First-principles data

Task: estimate the DFT-r2SCAN result for Nb$_4$InC$_2$Bi [P$\bar{6}$m2].
Answer: electrons per atom (filled shells, C 2p) 3.2, band centre from the Fermi level (filled shells, C 2p) -4.63 eV, electrons per atom (filled shells, Bi 6s) 1.6, band centre from the Fermi level (filled shells, Bi 6s) -11.91 eV, electrons per atom (filled shells, Bi 6p) 3.3 and band centre from the Fermi level (filled shells, Bi 6p) -4.01 eV

Task: estimate the r2SCAN+rVV10 result for CsSbH$_2$Br$_8$ [P$\bar{1}$].
Answer: electrons per atom (filled shells, Cs 5p) 6.0, band centre from the valence band top (filled shells, Cs 5p) -6.79 eV, electrons per atom (filled shells, Sb 5s) 1.4, band centre from the valence band top (filled shells, Sb 5s) -9.88 eV, electrons per atom (filled shells, Sb 5p) 2.4 and electrons per atom (filled shells, H 1s) 0.6

Task: estimate the r2SCAN+U result for FeTiV$_4$O$_{12}$ [C2].
Answer: electrons per atom (filled shells, Fe 3d) 6.1, band centre from the valence band top (filled shells, Fe 3d) -3.38 eV, electrons per atom (filled shells, Ti 3d) 1.8, band centre from the valence band top (filled shells, Ti 3d) -5.04 eV, electrons per atom (filled shells, V 3d) 2.9 and band centre from the valence band top (filled shells, V 3d) -4.47 eV

Q: What does r2SCAN+U give for BaFe$_2$Nb$_2$(PO$_4$)$_6$ [R3]?
A: The electrons per atom (filled shells, Ba 5p) is 5.9, the band centre from the valence band top (filled shells, Ba 5p) is -10.56 eV, the electrons per atom (filled shells, Fe 3d) is 5.6, the band centre from the valence band top (filled shells, Fe 3d) is -5.53 eV, the electrons per atom (filled shells, Nb 4d) is 2.5 and the band centre from the valence band top (filled shells, Nb 4d) is -4.85 eV.